binary-encounter-Bethe (BEB) theory on Hartree-Fock orbitals with an ωB97M-V threshold run on gaseous Ru(iPrCp)2, name: bis(isopropylcyclopentadienyl)ruthenium (remark: not checked against measurements; Hartree-Fock's electronic state may differ from DFT's) finished: σ_ion (total, electron impact, 50 eV) = 41.1 Å², σ_ion (total, electron impact, 70 eV) = 43.4 Å², σ_ion (total, electron impact, 100 eV) = 42.2 Å², σ_ion (total, electron impact, 200 eV) = 33.5 Å², σ_ion (total, electron impact, 500 eV) = 19.6 Å², σ_ion (total, electron impact, 1000 eV) = 11.9 Å²
binary-encounter-Bethe (BEB) theory on Hartree-Fock orbitals with an ωB97M-V threshold run on gaseous Mn(allyl), name: (allyl)manganese (remark: not checked against measurements; Hartree-Fock's electronic state may differ from DFT's) finished: σ_ion (total, electron impact, 50 eV) = 11.0 Å², σ_ion (total, electron impact, 70 eV) = 11.3 Å², σ_ion (total, electron impact, 100 eV) = 10.9 Å², σ_ion (total, electron impact, 200 eV) = 8.66 Å², σ_ion (total, electron impact, 500 eV) = 5.18 Å², σ_ion (total, electron impact, 1000 eV) = 3.18 Å²
binary-encounter-Bethe (BEB) theory on Hartree-Fock orbitals with an ωB97M-V threshold run on gaseous Zr(OH), name: hydroxozirconium (remark: not checked against measurements; Hartree-Fock's electronic state may differ from DFT's) finished: σ_ion (total, electron impact, 50 eV) = 7.90 Å², σ_ion (total, electron impact, 70 eV) = 7.77 Å², σ_ion (total, electron impact, 100 eV) = 7.24 Å², σ_ion (total, electron impact, 200 eV) = 5.54 Å², σ_ion (total, electron impact, 500 eV) = 3.21 Å², σ_ion (total, electron impact, 1000 eV) = 1.94 Å²
binary-encounter-Bethe (BEB) theory on Hartree-Fock orbitals with an ωB97M-V threshold run on gaseous SiCl, name: chlorosilylidyne radical (remark: not checked against measurements) finished: σ_ion (total, electron impact, 50 eV) = 7.13 Å², σ_ion (total, electron impact, 70 eV) = 7.08 Å², σ_ion (total, electron impact, 100 eV) = 6.52 Å², σ_ion (total, electron impact, 200 eV) = 4.78 Å², σ_ion (total, electron impact, 500 eV) = 2.64 Å², σ_ion (total, electron impact, 1000 eV) = 1.56 Å²
binary-encounter-Bethe (BEB) theory on Hartree-Fock orbitals with an ωB97M-V threshold run on gaseous IrCp(PF3), name: (cyclopentadienyl)(trifluorophosphine)iridium (remark: not checked against measurements; Hartree-Fock's electronic state may differ from DFT's; a ground state's spin is unsure) finished: σ_ion (total, electron impact, 50 eV) = 18.9 Å², σ_ion (total, electron impact, 70 eV) = 20.6 Å², σ_ion (total, electron impact, 100 eV) = 20.6 Å², σ_ion (total, electron impact, 200 eV) = 17.1 Å², σ_ion (total, electron impact, 500 eV) = 10.5 Å², σ_ion (total, electron impact, 1000 eV) = 6.48 Å²
binary-encounter-Bethe (BEB) theory on Hartree-Fock orbitals with an ωB97M-V threshold run on gaseous Sn(tBu)(NMe2)2, name: (tert-butyl)bis(dimethylamido)tin (remark: not checked against measurements) finished: σ_ion (total, electron impact, 50 eV) = 28.6 Å², σ_ion (total, electron impact, 70 eV) = 30.2 Å², σ_ion (total, electron impact, 100 eV) = 29.3 Å², σ_ion (total, electron impact, 200 eV) = 23.0 Å², σ_ion (total, electron impact, 500 eV) = 13.4 Å², σ_ion (total, electron impact, 1000 eV) = 8.08 Å²
binary-encounter-Bethe (BEB) theory on Hartree-Fock orbitals with an ωB97M-V threshold run on gaseous Ru(CO)3(NH3), name: amminetricarbonylruthenium (remark: not checked against measurements; Hartree-Fock's electronic state may differ from DFT's) finished: σ_ion (total, electron impact, 50 eV) = 15.6 Å², σ_ion (total, electron impact, 70 eV) = 17.0 Å², σ_ion (total, electron impact, 100 eV) = 17.1 Å², σ_ion (total, electron impact, 200 eV) = 14.3 Å², σ_ion (total, electron impact, 500 eV) = 8.80 Å², σ_ion (total, electron impact, 1000 eV) = 5.44 Å²
binary-encounter-Bethe (BEB) theory on Hartree-Fock orbitals with an ωB97M-V threshold run on gaseous Al(AsH3), name: (arsine)aluminium (remark: not checked against measurements) finished: σ_ion (total, electron impact, 50 eV) = 10.9 Å², σ_ion (total, electron impact, 70 eV) = 10.2 Å², σ_ion (total, electron impact, 100 eV) = 8.99 Å², σ_ion (total, electron impact, 200 eV) = 6.22 Å², σ_ion (total, electron impact, 500 eV) = 3.30 Å², σ_ion (total, electron impact, 1000 eV) = 1.92 Å²
binary-encounter-Bethe (BEB) theory on Hartree-Fock orbitals with an ωB97M-V threshold run on gaseous Y(MeCp)2, name: bis(methylcyclopentadienyl)yttrium (remark: not checked against measurements; Hartree-Fock's electronic state may differ from DFT's) finished: σ_ion (total, electron impact, 50 eV) = 30.7 Å², σ_ion (total, electron impact, 70 eV) = 31.8 Å², σ_ion (total, electron impact, 100 eV) = 30.5 Å², σ_ion (total, electron impact, 200 eV) = 23.8 Å², σ_ion (total, electron impact, 500 eV) = 13.8 Å², σ_ion (total, electron impact, 1000 eV) = 8.35 Å²
binary-encounter-Bethe (BEB) theory on Hartree-Fock orbitals with an ωB97M-V threshold run on gaseous Hf(OiPr)3, name: triisopropoxohafnium (remark: not checked against measurements; Hartree-Fock's electronic state may differ from DFT's) finished: σ_ion (total, electron impact, 50 eV) = 29.7 Å², σ_ion (total, electron impact, 70 eV) = 32.1 Å², σ_ion (total, electron impact, 100 eV) = 31.7 Å², σ_ion (total, electron impact, 200 eV) = 25.6 Å², σ_ion (total, electron impact, 500 eV) = 15.3 Å², σ_ion (total, electron impact, 1000 eV) = 9.32 Å²
binary-encounter-Bethe (BEB) theory on Hartree-Fock orbitals with an ωB97M-V threshold run on gaseous 4-FC6H4NH2, name: 4-fluoroaniline (remark: not checked against measurements) finished: σ_ion (total, electron impact, 50 eV) = 13.7 Å², σ_ion (total, electron impact, 70 eV) = 14.9 Å², σ_ion (total, electron impact, 100 eV) = 14.8 Å², σ_ion (total, electron impact, 200 eV) = 12.1 Å², σ_ion (total, electron impact, 500 eV) = 7.27 Å², σ_ion (total, electron impact, 1000 eV) = 4.46 Å²
binary-encounter-Bethe (BEB) theory on Hartree-Fock orbitals with an ωB97M-V threshold run on gaseous ZrMe2, name: dimethylzirconium (remark: not checked against measurements; Hartree-Fock's electronic state may differ from DFT's; a ground state's spin is unsure) finished: σ_ion (total, electron impact, 50 eV) = 12.0 Å², σ_ion (total, electron impact, 70 eV) = 12.2 Å², σ_ion (total, electron impact, 100 eV) = 11.5 Å², σ_ion (total, electron impact, 200 eV) = 8.78 Å², σ_ion (total, electron impact, 500 eV) = 5.02 Å², σ_ion (total, electron impact, 1000 eV) = 3.01 Å²
binary-encounter-Bethe (BEB) theory on Hartree-Fock orbitals with an ωB97M-V threshold run on gaseous CClBrI, name: bromochloroiodomethyl radical (remark: not checked against measurements) finished: σ_ion (total, electron impact, 50 eV) = 13.3 Å², σ_ion (total, electron impact, 70 eV) = 13.5 Å², σ_ion (total, electron impact, 100 eV) = 12.7 Å², σ_ion (total, electron impact, 200 eV) = 9.57 Å², σ_ion (total, electron impact, 500 eV) = 5.38 Å², σ_ion (total, electron impact, 1000 eV) = 3.20 Å²
binary-encounter-Bethe (BEB) theory on Hartree-Fock orbitals with an ωB97M-V threshold run on gaseous Rh(C5Me5)(cod), name: (1,5-cyclooctadiene)(pentamethylcyclopentadienyl)rhodium (remark: not checked against measurements; Hartree-Fock's electronic state may differ from DFT's) finished: σ_ion (total, electron impact, 50 eV) = 45.8 Å², σ_ion (total, electron impact, 70 eV) = 48.6 Å², σ_ion (total, electron impact, 100 eV) = 47.5 Å², σ_ion (total, electron impact, 200 eV) = 37.8 Å², σ_ion (total, electron impact, 500 eV) = 22.2 Å², σ_ion (total, electron impact, 1000 eV) = 13.5 Å²
binary-encounter-Bethe (BEB) theory on Hartree-Fock orbitals with an ωB97M-V threshold run on gaseous Ta(SH)3, name: tris(sulfanyl)tantalum (remark: not checked against measurements; Hartree-Fock's electronic state may differ from DFT's; a ground state's spin is unsure) finished: σ_ion (total, electron impact, 50 eV) = 16.1 Å², σ_ion (total, electron impact, 70 eV) = 16.3 Å², σ_ion (total, electron impact, 100 eV) = 15.3 Å², σ_ion (total, electron impact, 200 eV) = 11.5 Å², σ_ion (total, electron impact, 500 eV) = 6.51 Å², σ_ion (total, electron impact, 1000 eV) = 3.89 Å²
binary-encounter-Bethe (BEB) theory on Hartree-Fock orbitals with an ωB97M-V threshold run on gaseous CaBr, name: calcium monobromide (remark: not checked against measurements) finished: σ_ion (total, electron impact, 50 eV) = 9.45 Å², σ_ion (total, electron impact, 70 eV) = 8.84 Å², σ_ion (total, electron impact, 100 eV) = 7.79 Å², σ_ion (total, electron impact, 200 eV) = 5.40 Å², σ_ion (total, electron impact, 500 eV) = 2.87 Å², σ_ion (total, electron impact, 1000 eV) = 1.67 Å²